Calculated properties

Within DFT-r2SCAN, TaN in P-6m2 (WC-type structure, in shear on (10-10) along [0001], other stresses relaxed) is found to have a separation of the tantalum–nitrogen neighbours most extended by the load when sheared to 14% strain of 2.483 angstrom, a separation of the tantalum–nitrogen neighbours most extended by the load when sheared to 15.4% strain of 2.532 angstrom, a separation of the tantalum–nitrogen neighbours most extended by the load when sheared to 17.5% strain of 2.601 angstrom and a separation of the tantalum–nitrogen neighbours most extended by the load when sheared to 21% strain of 2.719 angstrom.